DFT-HSE06 run on Al (I4/mmm), substitutional In dopant, 1 of 36 replaced finished: density of electronic states g(E) within roughly 0.4 eV on either side of the Fermi level = 0.336 states/eV per atom